transition-state theory on optB88-vdW//r2SCAN+rVV10 predicts that the reaction NiCp2 → C10H9Ni* + H* (by C-H scission; NiCp2 = bis(cyclopentadienyl)nickel) on bare Ru(0001) (1.01 nm² cell, gas at 10 Pa) (remark: r2SCAN+rVV10 missed its lab check on sticking probabilities; assumes that the H is carried off; crowded by its periodic images; the adsorbed molecule has a nearly broken bond) has a log10 of the site-normalised net rate (s⁻¹) at 150 °C, parallel reactions not considered of 4.3, a log10 of the site-normalised net rate (s⁻¹) at 250 °C, parallel reactions not considered of 4.2, a log10 of the site-normalised net rate (s⁻¹) at 350 °C, parallel reactions not considered of 4.2 and a log10 of the site-normalised net rate (s⁻¹) at 450 °C, parallel reactions not considered of 4.2.
LDA on r2SCAN+rVV10 geometries predicts that an M-phase (P21/c) HfO<sub>2</sub> (110) film with 8 layers of metal ions and vacuum on both sides (4 H<sub>2</sub>O adsorbed on each surface per 38 Å² cell) (remark: the same calculation in r2SCAN+rVV10 missed its lab check) has a surface energy per unit area (mean of both faces, relative to the crystal and free H2O at 0 K) of -1.2 J/m2 and a reaction energy per H<sub>2</sub>O taken up by the bare film (negative if exothermic) of -1.698 eV.
PBEsol ΔSCF on r2SCAN+rVV10 geometries predicts that a C atom (in C10H10Hf; bonded to H, 2 C and Hf, and to W of the surface) of reacted HfCp2Me2 (split into C10H10Hf (on W) and 2 × CH3 (on W)) on bare W(110) surface (areal coverage of 0.88 per square nanometer) (remark: not checked against measurements; other products may be lower) has a core-level C 1s binding-energy shift (relative to C bonded to H, 2 C and Hf in gaseous HfCp2Me2, after adding the adsorbate-free surface's work function) of -0.53 eV.
a collision-limit estimate on ωB97M-V//PBE0-D3(BJ) gives the gas-phase reaction Ta(SiH3)F4 → TaF4 + SiH3 (remark: not checked against measurements) a log10(k∞,max/s⁻¹) at 200 °C of -6.3, a log10(k∞,max/s⁻¹) at 300 °C of -2.0 and a log10(k∞,max/s⁻¹) at 400 °C of 1.0.